When a native O interstitial in alpha-quartz SiO2 (#154) (net spin moment: 1 μB for charge -1, 0 μB for charge -2, metastable defect configuration for charge -1) is calculated with DFT-HSE06 (remark: such values missed their lab check), the relaxation energy (charge -1, from the geometry of charge -2) is 1.93 eV, the Huang Rhys factor (charge -1, from the geometry of charge -2) is 62, the effective phonon energy (charge -1, along the -1/-2 configuration coordinate) is 27 meV, the relaxation energy (charge -2, from the geometry of charge -1) is 2.22 eV, the Huang Rhys factor (charge -2, from the geometry of charge -1) is 67 and the effective phonon energy (charge -2, along the -1/-2 configuration coordinate) is 30 meV.
We ran HISS on a Fe interstitial defect in Si (overall spin moment 3 μB when the defect charge is +1, 2 μB when it is 0) (remark: this level is far from its measurements; such values missed their lab check) and found that its relaxation energy (charge +1, from the geometry of charge 0) is 0.12 eV, its Huang Rhys factor (charge +1, from the geometry of charge 0) is 4.2, its effective phonon energy (charge +1, along the +1/0 configuration coordinate) is 29 meV, its relaxation energy (charge 0, from the geometry of charge +1) is 0.12 eV, its Huang Rhys factor (charge 0, from the geometry of charge +1) is 4.0 and its effective phonon energy (charge 0, along the +1/0 configuration coordinate) is 29 meV.
We ran DFT-r2SCAN on a Si antisite on the N site in β-Si3N4 (3-coordinate N site, mean N–Si bond length 1.73 Å, spin-only moments 1 μB (charge 0) and 0 μB (charge -1), charge -1 in a higher-lying local minimum) (remark: one charge is never the lowest (negative U); such values missed their lab check) and found that its relaxation energy (charge 0, from the geometry of charge -1) is 0.70 eV, its Huang Rhys factor (charge 0, from the geometry of charge -1) is 8.8, its effective phonon energy (charge 0, along the 0/-1 configuration coordinate) is 68 meV, its relaxation energy (charge -1, from the geometry of charge 0) is 0.70 eV, its Huang Rhys factor (charge -1, from the geometry of charge 0) is 8.8 and its effective phonon energy (charge -1, along the 0/-1 configuration coordinate) is 69 meV.
When a Ru-on-Ga substitution in GaP (overall spin moment 0 μB when the defect charge is +1, 1 μB when it is 0) is calculated with DD-r²SCAN (remark: such values missed their lab check), the relaxation energy (charge +1, from the geometry of charge 0) is 0.19 eV, the Huang Rhys factor (charge +1, from the geometry of charge 0) is 9.5, the effective phonon energy (charge +1, along the +1/0 configuration coordinate) is 19 meV, the relaxation energy (charge 0, from the geometry of charge +1) is 0.20 eV, the Huang Rhys factor (charge 0, from the geometry of charge +1) is 9.6 and the effective phonon energy (charge 0, along the +1/0 configuration coordinate) is 20 meV.
We ran DD-r²SCAN on interstitial W in 4H-SiC (P63mc) (net spin 1 μB at charge +1 and 0 μB at charge 0) (remark: such values missed their lab check) and found that its relaxation energy (charge +1, from the geometry of charge 0) is 0.45 eV, its Huang Rhys factor (charge +1, from the geometry of charge 0) is 11, its effective phonon energy (charge +1, along the +1/0 configuration coordinate) is 37 meV, its relaxation energy (charge 0, from the geometry of charge +1) is 0.43 eV, its Huang Rhys factor (charge 0, from the geometry of charge +1) is 8.7 and its effective phonon energy (charge 0, along the +1/0 configuration coordinate) is 42 meV.
When Al on Ga's site next to a vacancy of O in InGaZnO4 (P2/m) (with its cations ordered, on the O site with 2 Ga + 2 Zn neighbours at a mean 1.99 Å, net spin 1 μB at charge +1 and 0 μB at charge 0, in a metastable form at charge +1) is calculated with DFT-HSE06 (remark: one charge is never the lowest (negative U); the pair isn't bound at some charges; such values missed their lab check), the relaxation energy (charge +1, from the geometry of charge 0) is 1.26 eV, the Huang Rhys factor (charge +1, from the geometry of charge 0) is 58, the effective phonon energy (charge +1, along the +1/0 configuration coordinate) is 18 meV, the relaxation energy (charge 0, from the geometry of charge +1) is 1.07 eV, the Huang Rhys factor (charge 0, from the geometry of charge +1) is 43 and the effective phonon energy (charge 0, along the +1/0 configuration coordinate) is 21 meV.
When Se on Ge's site in diamond-cubic Ge (Fd-3m) (net spin 1 μB at charge +1 and 0 μB at charge 0) is calculated with DD-r²SCAN (remark: such values missed their lab check), the relaxation energy (charge +1, from the geometry of charge 0) is 0.01 eV, the Huang Rhys factor (charge +1, from the geometry of charge 0) is 0.45, the effective phonon energy (charge +1, along the +1/0 configuration coordinate) is 21 meV, the relaxation energy (charge 0, from the geometry of charge +1) is 0.01 eV, the Huang Rhys factor (charge 0, from the geometry of charge +1) is 0.43 and the effective phonon energy (charge 0, along the +1/0 configuration coordinate) is 21 meV.
When a Ru-on-Hf substitution in monoclinic HfO2 (overall spin moment 0 μB when the defect charge is -2, 1 μB when it is -3) is calculated with DFT-r2SCAN (remark: a lower electronic state was found; one charge is never the lowest (negative U); such values missed their lab check), the relaxation energy (charge -2, from the geometry of charge -3) is 2.63 eV.
When Ti on Ga's site in wurtzite GaN (P63mc) (net spin 0 μB at charge +1 and 1 μB at charge 0) is calculated with DD-r²SCAN (remark: such values missed their lab check), the relaxation energy (charge +1, from the geometry of charge 0) is 0.74 eV, the Huang Rhys factor (charge +1, from the geometry of charge 0) is 11, the effective phonon energy (charge +1, along the +1/0 configuration coordinate) is 65 meV, the relaxation energy (charge 0, from the geometry of charge +1) is 0.72 eV, the Huang Rhys factor (charge 0, from the geometry of charge +1) is 11 and the effective phonon energy (charge 0, along the +1/0 configuration coordinate) is 60 meV.
When a N vacancy in AlN (overall spin moment 1 μB when the defect charge is 0, 0 μB when it is -1) is calculated with DFT-r2SCAN (remark: the spin is unsure; a lower electronic state was found; such values missed their lab check), the relaxation energy (charge 0, from the geometry of charge -1) is 0.83 eV, the Huang Rhys factor (charge 0, from the geometry of charge -1) is 15, the effective phonon energy (charge 0, along the 0/-1 configuration coordinate) is 48 meV, the relaxation energy (charge -1, from the geometry of charge 0) is 0.80 eV, the Huang Rhys factor (charge -1, from the geometry of charge 0) is 14 and the effective phonon energy (charge -1, along the 0/-1 configuration coordinate) is 50 meV.
When an Al-on-In substitution in bixbyite In2O3 (6-coordinate In site, mean In–O bond length 2.18 Å, spin-only moments 1 μB (charge +1) and 0 μB (charge 0), charge +1 in a higher-lying local minimum) is calculated with HISS (remark: from an extrapolated curve; such values missed their lab check), the relaxation energy (charge +1, from the geometry of charge 0) is 1.18 eV and the Huang Rhys factor (charge +1, from the geometry of charge 0) is 37.
We ran DFT-r2SCAN on interstitial H in HfSiO4 (I41/amd) (net spin 0 μB at charge +1 and 1 μB at charge 0) (remark: one charge is never the lowest (negative U); from an extrapolated curve; such values missed their lab check) and found that its relaxation energy (charge 0, from the geometry of charge +1) is 3.17 eV.